Computed values

formula & case & theory & remark & grafting energy per molecule from the vapour onto the ungrafted surface (favourable when negative) [eV] & areal reaction energy ΔE/A (uncoated surface and gas as reference, ΔE < 0 favorable) [eV/nm²] \\
\hline
bare m-HfO2(001) surface & ordered monolayer of the thiol C11H24OS (R-SH → RS* + H*, R = 11-hydroxyundecyl, H* on a surface anion), grafting density 3.79 molecules/nm², 1 per simulation cell & rev-vdW-DF2 & not checked against measurements & -2.47 & -9.4 \\